DFT results

We ran PET-OMat-S (machine-learned potential) on monoclinic AgAuIn₆Ni₄ (P2/m, no. 10) and found that its K0 is 90 GPa.
We ran SOGGA on tetragonal AuCa₂MgN (P4/mmm, no. 123) (cell parameters taken from Ca₂MgZnN) and found that its K0 is 59 GPa.
We ran SevenNet-l3i5 (machine-learned potential) on tetragonal Al₂CaSb (P4/mmm, no. 123) and found that its K0 is 42 GPa.
When MgZr6Al (Cmmm) (Cmmm order) is calculated with PET-OMAD-S (machine-learned potential), the K0 is 83 GPa.
When monoclinic ordered Ti₃Te₀.₅S₀.₅ (Pm, no. 6) is calculated with PET-OMat-S (machine-learned potential), the K0 is 117 GPa.
We ran PET-OMat-S (machine-learned potential) on tetragonal IrSi₂TiY₂ (P4̄m2, no. 115) and found that its K0 is 105 GPa.
We ran SevenNet-0 (machine-learned potential) on tetragonal NiTa₄ (I4/m, no. 87) (remark: doubtful: it relaxed to a cell whose proportions differ from the given one's by over 8%) and found that its K0 is 202 GPa.
We ran PET-OMat-S (machine-learned potential) on WCoNi6 (Fmmm) and found that its K0 is 213 GPa.